We ran DFT-r2SCAN on Ce$_2$Cu$_2$O$_2$TeSe in P4mm, no. 99 and found that its effective DOS N$_v$ (T = 300 K) is 3.2e+20 per cm³, its energy separation to the next valence band of the same spin is 0.08 eV and its absolute energy difference between the majority- and minority-spin VBMs is 0.75 eV.

When WLi2Br6 in R-3, #148 is calculated with r²SCAN+U+rVV10, the effective DOS N$_v$ (T = 300 K) is 1.8e+20 per cm³, the energy separation to the next valence band of the same spin is 0.30 eV and the absolute energy difference between the majority- and minority-spin VBMs is 0.57 eV.

We ran r²SCAN+U on Ca2CrO4Cl in Pbcm and found that its effective DOS N$_v$ (T = 300 K) is 9.2e+20 per cm³, its energy separation to the next valence band of the same spin is 0.00 eV and its absolute energy difference between the majority- and minority-spin VBMs is 1.71 eV.

We ran DFT-r2SCAN on SrNiUSe$_3$ in Cmcm, no. 63 and found that its effective DOS N$_v$ (T = 300 K) is 8.1e+19 per cm³, its energy separation to the next valence band of the same spin is 0.03 eV and its absolute energy difference between the majority- and minority-spin VBMs is 0.31 eV.